{"formula": "ordered Ba1.5Sr1.5MnN3", "sg": "No. 174", "case": "biaxially strained by +3% in the (0001) plane", "xc": "DFT (PBEsol)", "density of states within about 0.4 eV of the Fermi level [states/eV per atom]": 0.449, "spin polarisation near the Fermi level [%]": 55.27, "largest spin moment on one atom [μB]": 1.075, "energy relative to the unstrained cell [meV/atom]": 4.511, "mean in-plane stress, positive in tension [GPa]": 1.088}
{"formula": "In3Cu5O4 (indium copper oxide)", "sg": "No. 12", "xc": "DFT (PBEsol)", "remark": "doubtful: the average over energy may be far from the value at the Fermi level itself, and can even change the other way", "density of states within about 0.4 eV of the Fermi level [states/eV per atom]": 0.179}